Si(110), with one H on each top Si atom, after adsorbing 6.4 H per nm², reaction H(g) → H(surface), 1.25 nm² cell by RPBE//r2SCAN+rVV10 (remark: r2SCAN+rVV10 missed its lab check on metals; a rebuilt layer, which a real surface needn't reach) -> mean reaction energy between zero coverage and this coverage -2.20 eV
gaseous TiF4(OH2), name: aquatetrafluorotitanium by binary-encounter-Bethe (BEB) theory on Hartree-Fock orbitals with an ωB97M-V threshold (remark: not checked against measurements; Hartree-Fock's electronic state may differ from DFT's) -> total ionisation cross section σ_ion for 15 eV electrons 0.0482 Å², total ionisation cross section σ_ion for 20 eV electrons 0.690 Å², total ionisation cross section σ_ion for 30 eV electrons 3.30 Å², total ionisation cross section σ_ion for 50 eV electrons 6.24 Å², total ionisation cross section σ_ion for 70 eV electrons 7.61 Å², total ionisation cross section σ_ion for 100 eV electrons 8.36 Å²
the gas-phase ion-pair formation e⁻ + HfFCl → HfCl⁺ + F⁻ + e⁻ by PBE0-D3(BJ)//ωB97X-D3(BJ) (remark: not checked against measurements) -> thermodynamic energy threshold E_thr at 0 K 10.45 eV
AlBrCl3* → AlCl3* + Br* step on the Al-terminated γ-TiAl(110) slab by RPBE//rev-vdW-DF2 (remark: this method puts whole depositions too far uphill) -> reaction energy with each species adsorbed separately -0.45 eV
clean Mo(110) vs. a-Si3N4 bearing 4.3 NH2/nm² and 4.3 NH/nm², initial uptake of MoCl5 after the inhibitor N,N-dimethylaniline (100 Pa; a layer with a one-molecule gap in each cell wherever it stays), precursor partial pressure 10 Pa by transition-state theory on rev-vdW-DF2//r2SCAN+rVV10 (no better than guessing on published processes) (remark: this method missed its lab check on sticking probabilities; first steps on ideal surfaces, not a film's selectivity; one patch of a glass that a learned potential made; the limits are for a further step that takes 1 s or no time; the slab has a lower form; this approach missed its lab check on selectivity; uptake on Mo(110) may be too high; uptake on Si3N4 may be too high) -> lower bound on the orders of magnitude by which uptake is faster on Mo(110) than on Si3N4 at 550 °C 0.4, upper estimate of log10 of the uptake rate on Mo(110) relative to Si3N4 at 550 °C 1.4
polar orthorhombic (Pca21) ZrO2 with Y on 3.12% of the cation sites, Ga on 3.12% of the cation sites and compensating vacancies on 1.56% of the O sites, stress-free, one quasi-random Zr30YGaO63 cell, single domain, axis 1 the long one and 3 along the polarization as counted from fluorite by LDA (remark: not checked against measurements) -> C11 360 GPa, C22 394 GPa, C33 385 GPa, C23 138 GPa, C13 126 GPa, C12 162 GPa
dissociation of adsorbed Al(CH2CHCH2)Cl into adsorbed Al(CH2CHCH2) and Cl on the Al/Ir-terminated IrAl(110) surface by RPBE//rev-vdW-DF2 (remark: this method puts whole depositions too far uphill) -> reaction energy with each species adsorbed separately 0.97 eV
zinc blende Si0.5Ge0.5 (F-43m, #216), Cu_Si defect, an ordered alloy, charge 0, spin 1/2, about Cs symmetry, nucleus: Si with 4 Ge at 2.39 to 2.41 Å, 6.04 Å from the atom with the most spin, mean of 2 alike by DD-PBE0 on HSE06 geometries (remark: not the lowest state that a search found; not HSE06's ground state; probably depends on the cell's size; a mean over unlike nuclei or directions; sensitive to the k-mesh) -> site spin magnetisation (Voronoi-cell integration) 0.021 electrons
HfCp2Cl2 adsorbed on TiN(111), with a full layer of NH in the places of the next N, coverage 1.08 per nm², intact by r2SCAN+rVV10 (remark: an idealized termination) -> deformation energy of the substrate 0.06 eV, adsorbate deformation energy 0.01 eV, interaction energy of the deformed adsorbate and surface -0.86 eV, nonlocal vdW term of the adsorption energy -0.60 eV
H at the Σ3 (110) twist grain boundary in bcc Mo, one solute atom per 0.84 nm² by r2SCAN (remark: only its sign was checked against measurements) -> solute-induced change in the work of separation per solute atom in the Rice-Wang model, lowest-energy site on either fracture surface (negative = embrittling) -0.83 eV, change in work of separation per unit area (solute at its most stable site on either fracture surface) -0.16 J/m2
O-deficient site (V_O) with 2 H added, close to the a-Al2O3/a-In3GaZn2O8 interface, in the amorphous Al2O3, 5.2 Å away from interface 1 by HISS (remark: one site in one model; one charge is only metastable; the same calculation in HSE06 missed its lab check) -> thermodynamic transition level ε(+2/+1) relative to the valence band maximum of amorphous In3GaZn2O8 6.03 eV, thermodynamic transition level ε(+2/0) relative to the valence band maximum of amorphous In3GaZn2O8 4.05 eV
In-Ga-Zn oxide (amorphous, 3:1:2 metal atomic ratio), Zn atom (bonded to 5 O; 3.67 Å from the defect) at an O vacancy holding one H (charge +1; as H on metal; the missing O was bonded to 2 In and 1 Ga; nearest metals In at 2.0 Å, In at 2.4 Å, Ga at 2.4 Å, Ga at 3.2 Å and Zn at 3.5 Å) by LAK on r2SCAN geometries (remark: such values missed their lab check; a learned potential made the glass) -> ⁶⁷Zn quadrupolar coupling constant C_Q 29.0 MHz
cleavage of the Si–O bond in Si(CH3)2(OH)-OSi(OH)3, a molecular model of low-k organosilicate glass, by the F⁻ ion in water, 3 additional explicit water molecules, 1 M etchant, direct pathway without adduct formation by LC-ωPBE-D3(BJ)/SMD//B3LYP-D4 (remark: this method missed its lab check) -> free energy of the pre-reaction complex with respect to the isolated reactants at 25 °C 9.2 kJ/mol, ΔGTS vs. isolated reactants (Si–F formation + Si–O scission, T = 25 °C) 114.4 kJ/mol, G_rel of the product complex (25 °C, reference: infinitely separated reactants) 40.1 kJ/mol
beta-Si3N4, Pd_Si defect, N↑ − N↓ equivalent to 1 μB at q = -3 and 0 μB at q = -4 by r2SCAN (remark: an unsure charge correction; this method missed its lab check) -> (−3/−4) transition level above the valence band 3.83 eV, (−3/−4) transition level below the conduction band 1.16 eV
self-trapped holes (a peroxide at charge +2) in amorphous In-Ga-Zn oxide (In:Ga:Zn = 1:2:1), mean over sites at the top of the valence band, Fermi level at the conduction band minimum, against the perfect film by DD-PBE0 (remark: a learned potential made the glass; not checked against measurements, and a related check on crystals missed) -> defect formation energy, q = +2 4.56 eV
vacuum-separated HfO2 (001) slab containing 6 cation planes and constructed from the tetragonal structure (space group P42/nmc), Miller indices referred to a 3.6 × 3.6 × 5.2 Å cell, 1 H2O adsorbed per 25 Å² surface cell on each side by one-shot HSE06 on r2SCAN+rVV10 orbitals and geometries (remark: not checked against measurements; the film left that phase as it relaxed, and what it became depends on the search) -> surface excess energy per unit area relative to the parent crystal and gaseous H2O at 0 K, averaged over both sides 0.104 J/m2, formation energy relative to monoclinic P21/c bulk and gas-phase H2O at 0 K 182.9 meV per cation
freestanding Hf0.5Zr0.5O2 membrane with (100) faces and 6 cation layers, derived from the antipolar orthorhombic Pbca polymorph, alternating Hf/Zr planes, NH replacing O at a coverage of 2 per 27 Å² per side, indexed to a 10.0 × 5.2 × 5.1 Å cell by r2SCAN+rVV10 (remark: not checked against measurements) -> average metal–NH2 bond length of surface μ_2-NH2 2.28 Å, mean net Bader charge of NH2 bridging 2 cations at the surface -0.62 e, avg. bond length of surface O (CN = 2) 2.00 Å, average Bader charge of surface O_2c -1.28 e, avg. bond length of surface O (CN = 4) 2.21 Å, average Bader charge of surface O_4c -1.38 e
Cu (Fm-3m, #225), Sb substituting for Cu at the (111) coherent twin boundary by RPBE on r2SCAN geometries (remark: not checked against measurements) -> E_seg at the site nearest the fault plane, negative for binding -0.062 eV
amorphous Al2O3 film surface with an areal OH density of 7.2/nm², Mo(CO)6 adsorbed on a full inhibitor layer of 1-octanethiol (bound by OctSH + OH* → C8H17S* + H2O; 4.5 per nm²), 10 Pa gas pressure, 1.11 nm² cell by transition-state theory on HSE06-D3(BJ)//r2SCAN+rVV10 (remark: not checked against measurements; one patch of a glass that a learned potential made; the slab has a lower form; with estimated vibrations) -> log10 θeq of the intact molecule at 250 °C, neglecting reactions -9.1
S at the Cu(111)/α-quartz SiO2(0001) coincidence interface with O-terminated SiO2, interfacial solute density of one atom per 0.66 nm², 4:1 surface cells in coincidence at 0°, SiO2 side strained by 2.8% and 2.8% by RPBE (remark: the same calculation in r2SCAN missed its lab check; an idealized interface, with no sites tried inside the SiO2; the conductor would break within itself first; the bare oxygen-rich face may have a lower form) -> Rice-Wang change in work of separation per solute atom, solute on the Cu fracture surface (negative if embrittling) -1.58 eV
amorphous SiO2 with 4.1 OH per nm², reaction O-[C6H15Si]* + Hf(NMe2)4 → O-Hf(NMe2)3* + [C6H15Si]NMe2 (Hf(NMe2)4 = tetrakis(dimethylamido)hafnium) at a full inhibitor layer of butyl(dimethylamino)dimethylsilane (bound by SiMe2(nBu)(NMe2) + H* → SiC6H15* + C2H7N; 2.1 per nm²), 1.45 nm² cell by r2SCAN+rVV10 (remark: not checked against measurements; from a constrained structure, not a true saddle; one patch of a glass that a learned potential made; the slab has a lower form; the true top may be higher) -> transition-state energy referenced to the reactants at infinite separation 0.90 eV, activation energy from the adsorbed state 1.73 eV
gaseous YH(vinyl)2, name: hydridodivinylyttrium by CCSD(T)//ωB97X-D3(BJ) (remark: not checked against measurements) -> vertical ionization potential 8.91 eV, ionization energy (adiabatic, cation rearranged) 5.65 eV, vertical EA 0.26 eV, EA_adiab 0.56 eV, negative-ion vertical detachment energy 0.74 eV
the gas-phase ion-pair formation e⁻ + GaH2(NMe3) → GaH2⁻ + NMe3⁺ + e⁻ by PBE0-D3(BJ)//ωB97X-D3(BJ) (remark: not checked against measurements) -> thermodynamic energy threshold E_thr at 0 K 7.35 eV
MgCl2(10-14), reaction Mg(hfac)* + Cl* → Mg vacancy + MgCl(hfac)(g) at a top Mg atom (originally bonded to 5 Cl), 1.56 nm² cell by rev-vdW-DF2//r2SCAN+rVV10 (remark: not checked against measurements) -> desorption energy of the etching product 2.34 eV